Calculated properties

| Crystal | Symmetry | Functional | Result | observed |
|---|---|---|---|---|
| Mn2As | P-62m | DFT (PBE) | density 7.585 g/cm³; mean distance to the nearest neighbour 2.442 Å; lattice constant a 6.375 Å; lattice constant c 3.448 Å; mean distance from the As site to its 9 nearest neighbours 2.503 Å | a = 6.363, c = 3.678 Å (Fe2P type) |
| Y2Co2O3S3 | #115 | DFT (PBEsol) | density 5.021 g/cm³; mean distance to the nearest neighbour 2.123 Å; lattice constant a 3.604 Å; lattice constant c 11.20 Å; mean distance from the Co site to its 5 nearest neighbours 2.010 Å | - |